According to r²SCAN, Y on Pt's site at the intrinsic stacking fault on (111) in Pt (Fm-3m) (remark: this method missed its lab check) has a change in fault energy per 1% of sites, estimated for a dilute random solid solution of -18.7 mJ/m².
According to HISS, the Cl-for-O substitution in amorphous Ga-Zn oxide with 1 Ga to every 2 Zn (on a threefold-coordinated O site with Ga (1.83, 1.85 Å) and Zn (1.99 Å) neighbors in the pristine host) (remark: a learned potential made the glass; not checked against measurements; one site in one model; includes a lasting rearrangement of the glass) has a reaction energy for filling the oxygen vacancy with ½Cl₂ (charge state 0 → +1, Fermi level at the CBM, negative if favorable) of -1.55 eV and a reaction energy for filling the oxygen vacancy with ½Cl₂ (charge state +2 → +1, Fermi level at the CBM, negative if favorable) of -3.87 eV.
At the r2SCAN ΔSCF level, an O atom (of a hydroxyl; neighbours Ga at 1.83 Å (which has 4 O), Zn at 1.97 Å (4 O); H at 1.003 Å; 1.0 Å from the defect) at interstitial H (charge -1; as a hydroxyl; nearest metals Zn at 2.4 Å, Ga at 2.5 Å, Ga at 2.5 Å, In at 2.7 Å and Zn at 3.2 Å) in a-InGaZnO₄ (remark: a learned potential made the glass; metals trap two of the electrons, and in HSE06 such forms are almost never as stable as charge +1; includes a lasting rearrangement of the glass; without the cell's charged background, about 0.2 eV higher per unit of positive charge) shows a ΔBE(O 1s) relative to the O mean in the defect-free film of 1.03 eV.
According to r2SCAN+rVV10//rev-vdW-DF2, dissociation of adsorbed CH₃CH₂CH₂C into CH₃CH₂CHC* and H* on Si-terminated Mo₃Si(110) (remark: the same calculation in rev-vdW-DF2 missed its lab check) has an activation energy from the adsorbed reactant of 0.46 eV.
According to one-shot HSE06 on r2SCAN+rVV10 orbitals and geometries, a free-standing (101) film of 8 cation layers cut from polar orthorhombic (Pca21) ZrO2 (polar axis c, with 5 H2O taken up on each face per 37 Å² cell) (remark: not checked against measurements; it may have no barrier to the lower form; some molecules are loosely bound and turn easily; sensitive to the arrangement of H; only metastable; the k-mesh can miss a band edge) has an ionization energy I at the face with positive polarization charge of 4.71 eV, an E_vac − E_VBM at the negative polar surface of 8.29 eV, a depth of the conduction band minimum below the vacuum level of the positive polar face of 0.62 eV, a P− surface electron affinity of 4.20 eV and a calculated energy band gap (counting any surface states) of 4.09 eV.
At the rev-vdW-DF2 level, Al(CH3CH(CH2)CH3)Cl adsorbed on Al-terminated γ-TiAl(110) shows a Bader charge on the adsorbate (net) of -0.61 e, a work function shift on adsorption at 1 adsorbate per 1.37 nm² of 0.10 eV and a top harmonic vibrational frequency of the adsorbed species of 2993 cm-1.
According to rev-vdW-DF2, PF3 adsorbed on Al/Ni-terminated NiAl(110) precovered with 4.9 Al(CH3) per nm² (1.64 nm² cell) (remark: this method missed its lab check on clean surfaces) has an Ead (negative = bound) of -1.10 eV.
At the PBEsol ΔSCF on r2SCAN+rVV10 geometries level, a C atom (in C8H21N2Si; bonded to N and 3 C; one of 2 alike) of reacted SiH2(NHtBu)2 (split into C8H21N2Si (on Si and Ti) and H (on Si)) on bare TiSi₂ (001) substrate (C54 phase) (areal coverage of 0.64 per square nanometer) (remark: its lab check passed, but had no case like this; the thin slab distorts; the surface is metastable, as it has a lower form; other products may be lower; the hole is probably overscreened in this small cell) shows a C 1s binding energy (referenced to the Fermi level, calibrated to one measured line) of 286.85 eV.